Computed values

Task: estimate the LDA result for MoNbAl6 in C2/m.
Answer: formation energy from the elements -0.35 eV per atom

Q: What does r2SCAN give for GeBi3SbSe7 in P3m1 (remark: doubtful: it includes the strain energy of another functional's geometry)?
A: The formation energy from the elements is -0.34 eV per atom.

Task: estimate the TPSS result for Sn2PbSi in Pmm2 (remark: doubtful: it includes the strain energy of another functional's geometry).
Answer: formation energy from the elements 0.28 eV per atom

Q: What does optB86b-vdW give for PdS2 in P63/mmc (remark: doubtful: it includes the strain energy of another functional's geometry)?
A: The formation energy from the elements is -0.04 eV per atom.
Experiment gives PdS2 (Pbca) a formation enthalpy of -19.4 kcal/mol (298 K).

Task: estimate the RPBE result for ZrNbN2 in P4/mmm.
Answer: formation energy from the elements -1.38 eV per atom

Q: What does PBEsol give for AuLi2AsTe4 in P-42m?
A: The formation energy from the elements is -0.22 eV per atom.

Task: estimate the LDA result for ordered In0.5Al0.5N in P3m1.
Answer: formation energy from the elements -1.03 eV per atom

Task: estimate the PET-MAD-S 1.6 (machine-learned potential) result for GeSi5 in P3m1.
Answer: formation energy from the elements 0.00 eV per atom